Calculated properties

K2UZr2S6 (potassium uranium zirconium sulfide) (space group C2/m, monoclinic) was studied in r²SCAN+rVV10, where its formation energy per atom equals -1.81 eV per atom.

the Sc-Co-Zn compound Sc2Co3Zn (space group P63/mmc, hexagonal) was studied in r²SCAN, where its formation energy per atom equals -0.31 eV per atom.

Within r²SCAN+U, VPO4·2H2O (space group P21/c, monoclinic) is found to have a formation energy per atom of -1.85 eV per atom.

Within r²SCAN, Zr2CuB2 (zirconium copper boride) (space group Cmmm, orthorhombic) is found to have a formation energy per atom of -0.65 eV per atom.